Simulation summary

Si3C2Ge (I-4m2), (100) surface, 9.8 Å film by PBE -> mean NN distance 1.966 angstrom, film thickness measured between the outermost atomic centers 9.601 angstrom, smallest interatomic separation 1.817 angstrom
CsCl-type LiPd (Pm-3m), Ag substituting for Pd, 1 in 16 by PBEsol -> energy of substitution 0.08 eV
K2AuBi (Cmcm) by PBE -> ΔE$_f$ -0.44 eV per atom
ferroelectric lithium niobate, (11-20)-oriented surface, slab thickness = 10.3 Å by HSE06@PBE -> ionization potential 8.14 eV
Zr$_2$CSn MAX phase, (11-20)-oriented surface, slab thickness = 5.1 Å by r2SCAN -> electronic density of states near the Fermi level (within about 0.2 eV) 0.552 states/eV per atom
ordered Cd$_{0.5}$Hg$_{0.5}$Se$_{0.5}$Te$_{0.5}$ (P3m1), (11-20)-oriented surface, slab thickness = 4.5 Å by PBEsol -> mean NN distance 2.609 angstrom, film thickness measured between the outermost atomic centers 2.981 angstrom, smallest interatomic separation 2.557 angstrom
W2Mo3S3Se7 (Cm), sheet, 1 layer by r²SCAN+D3(BJ) -> mean NN distance 2.466 angstrom, distance between the outermost atomic planes 3.434 angstrom, a-axis length 3.263 angstrom, lattice parameter b 28.22 angstrom
ordered Hf$_{0.25}$Ti$_{0.25}$Zr$_{0.5}$SiO$_4$ (C2) by PBE -> ΔE$_f$ -2.95 eV per atom
In$_2$CdSeS$_3$ (P1) by HSE06 -> calculated band gap 2.33 eV
SnHfS$_2$Se$_2$ (Pm), free-standing 2D crystal, thickness 1 layer by HSE06 -> calculated band gap 0.22 eV
ordered Ga$_{0.8}$Al$_{0.2}$P$_{0.8}$Sb$_{0.2}$ (Cm) by r²SCAN+SOC (remark: doubtful: it includes the strain energy of another functional's geometry) -> ΔE$_f$ -0.46 eV per atom
In4GaAlN6 (P3m1), neutral gallium on the indium site (site 4 of 4), 36 atoms per supercell, pure elements as reference by WC (remark: doubtful: it includes the strain energy of another functional's geometry) -> formation enthalpy -1.30 eV
PtCoGeSi (Pmn2$_1$), (100)-oriented surface, slab thickness = 5.2 Å by PET-OMat-S (machine-learned potential) -> surface energy 1.52 J/m²
WNbS$_3$Se (P3m1), Br-for-S substitution (BrS) (site 2 of 3), sublattice concentration 1/12 by PBE+D3(BJ) -> a-axis length 3.262 angstrom, c-axis length 12.11 angstrom, mean dopant–neighbour distance over the 3 closest atoms 2.596 angstrom, lattice volume change on a per-atom basis -0.078 %
HfSiO4 (Cmmm), (010) surface, 13.0 Å film by PBE -> ionization potential 7.40 eV
Mo$_3$KSe$_3$ (P6$_3$/m), P-for-Se substitution (PSe), sublattice concentration 1/12 by r2SCAN -> a-axis length 9.192 angstrom, c-axis length 4.492 angstrom, mean dopant–neighbour distance over the 4 closest atoms 2.532 angstrom, lattice volume change on a per-atom basis -0.321 %
FeCo (Amm2), (010)-oriented surface, slab thickness = 4.0 Å by PBE -> surface energy 2.21 J/m²
Sn$_6$CuAu$_5$ (P-3m1), neutral vacancy on the Au sublattice (VAu) (site 3 of 3), 36-atom supercell by r2SCAN -> average nearest-neighbor outward relaxation at the defect site -0.116 angstrom, largest atomic shift in the host crystal 0.150 angstrom
Ga4TeSeS2 (P3m1), neutral Te interstitial, 32-atom cell, from the pure elements by PBE+D4 (remark: doubtful) -> formation enthalpy 1.99 eV
BaFeCoAs2 (I-4m2) by optB86b-vdW -> electronic density of states near the Fermi level (within about 0.2 eV) 0.568 states/eV per atom
Ni$_2$Pt$_2$Fe (R-3m) by EAM (force field) -> lowest optical phonon frequency at Γ (imaginary shown as negative) 56.31 cm-1
Mg4I5Br3 (Cm), sheet, 2 layers by r²SCAN+D3(BJ) -> calculated minimum direct band gap 4.342 eV
YRu2P2 (I4/mmm), (100) surface, 4.0 Å film by PBEsol -> surface energy 2.16 J/m²
rock-salt BaS (Fm-3m), (110) surface, 11.2 Å film by PBEsol -> mean NN distance 3.079 angstrom, film thickness measured between the outermost atomic centers 8.772 angstrom, smallest interatomic separation 3.047 angstrom